| Formula | System | Method | Remark | Infrared intensity (per cell, field normal to the surface) [km/mol] |
|---|---|---|---|---|
| α-cristobalite SiO2(101) with 4.9 single silanols per nm² | band of the O-H stretch of weakly hydrogen-bonded OH bonded to Si (the lower in wavenumber of 2 such; one mode per cell) at the reacting site before the step O-H* + Hf(NEt2)4 → O-Hf(NEt2)3* + HNEt2, 1.6 nm² cell | rev-vdW-DF2 | not checked against measurements | 17 |